First-principles data

Crystal, System, Method, Remark, Result
FSG dielectric (SiOF) with [F] = 7 at.% (Si36F8O68), "reaction Si-F + H2S → Si-SH + HF of one molecule with one Si-F bond, at one 1.58 Å bond picked for a low transition state, with the attacked Si bonded to 1 F and 3 O, and the leaving F to 1 Si", r2SCAN+rVV10, the glass is a bond-switching model, "zero-point correction to the energy of the molecule beside the bond before it reacts (relative to the free gas and the empty glass) 0.04 eV; zero-point correction to the transition-state energy (relative to the free gas and the empty glass) -0.01 eV; zero-point correction to the reaction energy (from the free gas and the empty glass, with the by-product removed to the gas) 0.03 eV"
"a-Si:H (10% H, H12Si108 cell)", "reaction Si-H + CH3OH → Si-OCH3 + H2 of one molecule with one Si-H bond, at one 1.5 Å bond picked as typical, with the attacked Si bonded to H at 1.50, Si at 2.38, Si at 2.39 and Si at 2.41 Å, and the leaving H to 1 Si", r2SCAN+rVV10, a learned potential made the glass; some cells of the glass have a lower form, "zero-point correction to the energy of the molecule beside the bond before it reacts (relative to the free gas and the empty glass) 0.04 eV; zero-point correction to the transition-state energy (relative to the free gas and the empty glass) -0.06 eV; zero-point correction to the reaction energy (from the free gas and the empty glass, with the by-product removed to the gas) -0.16 eV"
amorphous MgSiO3, "reaction Mg-O + NH3 → Mg-NH2 + H-O of one molecule with one Mg-O bond, at one 1.96 Å bond picked as typical, with the attacked Mg bonded to 4 O, and the leaving O to 1 Si and 3 Mg at angles of 90°, 95° and 156° to the bond", r2SCAN+rVV10, a learned potential made the glass; other bonds change too, zero-point correction to the energy of the molecule beside the bond before it reacts (relative to the free gas and the empty glass) 0.16 eV
GeSe in non-crystalline form, "reaction Ge-Ge + H2 → Ge-H + H-Ge of one molecule with one Ge-Ge bond, at one 2.72 Å bond picked as typical, with the attacked Ge bonded to 2 Se and 1 Ge, and the leaving Ge to 2 Se and 2 Ge at angles of 114°, 115° and 127° to the bond", r2SCAN+rVV10, a learned potential made the glass, zero-point correction to the energy of the molecule beside the bond before it reacts (relative to the free gas and the empty glass) 0.09 eV; zero-point correction to the transition-state energy (relative to the free gas and the empty glass) 0.04 eV; zero-point correction to the reaction energy (from the free gas and the empty glass) 0.10 eV
HfSiO4 in non-crystalline form, "reaction Hf-O + H2S → Hf-SH + H-O of one molecule with one Hf-O bond, at one 2.06 Å bond picked as typical, with the attacked Hf bonded to 6 O, and the leaving O to 3 Hf at angles of 111° and 115° to the bond", r2SCAN+rVV10, a learned potential made the glass; other bonds change too, zero-point correction to the energy of the molecule beside the bond before it reacts (relative to the free gas and the empty glass) 0.13 eV
amorphous SiO_x (x = 1.5) in a supercell of composition Si44O66, "reaction Si-Si + HCl → Si-Cl + H-Si of one molecule with one Si-Si bond, at one 2.3 Å bond picked for a low transition state, with the attacked Si bonded to 2 O and 2 Si, and the leaving Si to 3 O and 1 Si at angles of 107°, 108° and 116° to the bond", r2SCAN+rVV10, the glass is a bond-switching model, zero-point correction to the energy of the molecule beside the bond before it reacts (relative to the free gas and the empty glass) 0.06 eV; zero-point correction to the reaction energy (from the free gas and the empty glass) 0.11 eV
amorphous SiO_x (x = 1.75) in a supercell of composition Si40O70, "reaction Si-O + HCl → Si-Cl + H-O of one molecule with one Si-O bond, at one 1.65 Å bond picked for a low transition state, with the attacked Si bonded to 3 O and 1 Si, and the leaving O to 2 Si at an angle of 135° to the bond", r2SCAN+rVV10, the glass is a bond-switching model, zero-point correction to the energy of the molecule beside the bond before it reacts (relative to the free gas and the empty glass) 0.06 eV; zero-point correction to the reaction energy (from the free gas and the empty glass) 0.15 eV
GeS2 in non-crystalline form, "reaction S-S + H2O → S-OH + H-S of one molecule with one S-S bond, at one 2.06 Å bond picked for a low transition state, with the attacked S bonded to 1 S and 1 Ge, and the leaving S to 1 S and 1 Ge at an angle of 106° to the bond", r2SCAN+rVV10, a learned potential made the glass, zero-point correction to the energy of the molecule beside the bond before it reacts (relative to the free gas and the empty glass) 0.08 eV; zero-point correction to the reaction energy (from the free gas and the empty glass) 0.02 eV